Calculated properties

harmonic transition-state theory on optB88-vdW//rev-vdW-DF2 gives dissociation of H from adsorbed BHOC(CH3)(CHC(CH3)(O)), leaving BOC(CH3)(CHC(CH3)(O))* with H* also adsorbed, at Ru(0001) (remark: the same calculation in rev-vdW-DF2 missed its lab check on barriers) a log10(kf/s⁻¹) at 200 °C of 10.5, a log10(kf/s⁻¹) at 300 °C of 11.0, a log10(kf/s⁻¹) at 400 °C of 11.4 and a log10 of the reverse reaction rate per site in s⁻¹ at unit coverages and 300 °C of 10.5.

harmonic transition-state theory on r2SCAN+rVV10//rev-vdW-DF2 predicts that the surface reaction CH3NH_ads → CH3_ads + NH_ads over Mo(111) (remark: the same calculation in rev-vdW-DF2 missed its lab check on barriers) has a log10(kf/s⁻¹) at 200 °C of -3.3, a log10(kf/s⁻¹) at 300 °C of -0.4, a log10(kf/s⁻¹) at 400 °C of 1.6 and a log10 of the reverse reaction rate per site in s⁻¹ at unit coverages and 300 °C of -7.3.